According to PBEsol+DMFT at 1200 K, CaCoF4 [I41/a] (double counting: following, kelvin: 1200) has a spectral weight on magnetic ions normalised to the total at the poorer edge of the DMFT energy gap, assigned 0 if there is no gap or a broad band sets it of 95 %. According to r²SCAN+rVV10, OsCsCl6 [R-3, no. 148] has a net magnetization of 0.00 μ_B/atom. According to r2SCAN, U2Sr2Cs2O9 [P-3m1, no. 164] has a mass density of 6.71 g/cm3, an energy above the convex hull of competing phases of 70 meV per atom and a cohesion energy of 5.83 eV per atom. At the r²SCAN+rVV10 level, K2CoC2O6 [C2/m, no. 12] shows a maximum local magnetic moment of 2.58 μ_B, a Js of 0.00 T and a ferromagnetic stabilization energy relative to the lowest competing magnetic order of -13 meV per magnetic atom. At the r²SCAN+rVV10 level, RbCoO2 [I-42d] shows a ΔEf of -1.47 eV per atom. According to r2SCAN, RhLu4LiSi4 [P21/m, no. 11] has a ΔEf of -0.84 eV per atom. At the r2SCAN level, CdNaSbS4 [I-4, no. 82] shows a mass density of 3.42 g/cm3, an energy above the convex hull of competing phases of 86 meV per atom and a cohesion energy of 2.96 eV per atom. At the r2SCAN level, TaTlF6 [Fm-3m, no. 225] shows a G-modulus of 4 GPa and a Young's modulus (Y) of 11 GPa. At the r²SCAN+U level, Ti2LuKO6 [Pmc21, no. 26] shows a volume per atom of 11.4 Å³/atom. According to r2SCAN, Ga2Ni2S5 [P-3m1, no. 164] has a computed electronic band gap of 1.02 eV. According to PBE, MoNi4Rh4 [I4/mmm] has a mass density of 10.68 g/cm3, an energy above the convex hull of competing phases of 24 meV per atom, a cohesion energy of 5.45 eV per atom and a D(EF) of 1.23 per eV per atom. At the r²SCAN+rVV10 level, MgTl2Se2 [P-3m1, no. 164] shows a computed smallest direct gap of 1.55 eV. According to r2SCAN, ZnRhMn2 [I4/mmm, no. 139] has a mass density of 8.18 g/cm3, a cohesion energy of 3.67 eV per atom and a D(EF) of 0.316 per eV per atom. At the r2SCAN level, Pu3Cs4O12 [Immm, no. 71] shows a mass density of 5.95 g/cm3, an energy above the convex hull of competing phases of 42 meV per atom and a cohesion energy of 4.83 eV per atom. At the PBE level, Ir3MnSi [P4/nmm, no. 129] shows a net magnetization of 0.00 μ_B/atom. At the HSE06 level, Sr3Ge2As4 [C2/c, no. 15] shows a computed electronic band gap of 1.36 eV. At the r2SCAN level, RaLuCuSe3 [C2/m] shows a net magnetization of 0.00 μ_B/atom. At the r2SCAN level, InIr3S6 [P2] shows a net magnetization of 0.00 μ_B/atom. According to PBE, praseodymium hexaboride [Pm-3m, no. 221] has a G-modulus of 114.5 GPa and a Young's modulus (Y) of 282 GPa. At the r2SCAN level, double perovskite barium yttrium niobate shows an incompressibility of 148 GPa. According to r2SCAN, La2U3O12 [P-3m1] has a ΔEf of -3.42 eV per atom. When SnTe (Fm-3m) is measured, the density is 6.451 g/cm³ (cubic, single crystal, 250 K) and the cohesive energy is 568 kJ/mol (heats of formation). At the r²SCAN+rVV10 level, cubic stannous telluride shows a mass density of 6.45 g/cm3, an energy above the convex hull of competing phases of -55 meV per atom and a cohesion energy of 3.27 eV per atom. According to PBE0, LiTl2InF6 [Fm-3m] has a ΔEf of -2.42 eV per atom. According to r2SCAN, α-PbF2 [Pnma] has a magnitude of negative relative to positive mode contributions to the thermal expansion coefficient at room temperature (r2SCAN) of 0.0 %. At the r²SCAN+U level, FeLiRb2F6 [P-3m1, no. 164] shows a maximum local magnetic moment of 4.06 μ_B, a Js of 0.00 T and a ferromagnetic stabilization energy relative to the lowest competing magnetic order of -1 meV per magnetic atom. According to PBEsol, WSrRa2O6 [I4/m, no. 87] has a mass density of 8.48 g/cm3. At the an optimally tuned hybrid (PBE-based) level, Rb2TeSe4 [C2/m, no. 12] shows a short-range HFX fraction αSR (tuned) of 28.8 % and a spread of the Wannier function used for tuning of 2.37 Å². According to r2SCAN, Cu(OH)F [Pc] has a mass density of 4.59 g/cm3, an energy above the convex hull of competing phases of 23 meV per atom and a cohesion energy of 3.77 eV per atom. According to r2SCAN, FeOs [Pm-3m] has a mass density of 15.78 g/cm3, a cohesion energy of 6.26 eV per atom and a D(EF) of 0.757 per eV per atom. At the r2SCAN level, barium monoferrite [P6322, no. 182] shows a net magnetization of 0.00 μ_B/atom. According to r2SCAN, gadolinium(I) chloride [R-3m, no. 166] has a ΔEf of -1.78 eV per atom. At the r2SCAN level, In5Ni3Cs [P6/mmm, no. 191] shows a ΔEf of -0.21 eV per atom.